First-principles data

| formula | symmetry | case | method | result |
|---|---|---|---|---|
| half-Heusler TaCoSn | F-43m | substitutional lead on the tin site (PbSn), substituted fraction x = 1/8 | optPBE-vdW | substitution energy E_sub 1.18 eV |
| tungsten molybdenum chromium nitride (W3MoCrN5) | P3m1 | substitutional tantalum on the tungsten site (TaW) (site 2 of 3), substituted fraction x = 1/12 | MS-PBEl | density of states within about 0.4 eV of the Fermi energy 0.637 states/eV per atom |
| Sc6Pt4AlGa | C2/m | - | GGA-PBEsol | mean atomic volume 18.4 Å³/atom |
| 1T-TaS2 | P-3m1 | Se substituting for Ta, 1 in 9 | rVV10 | substitution energy E_sub 4.03 eV |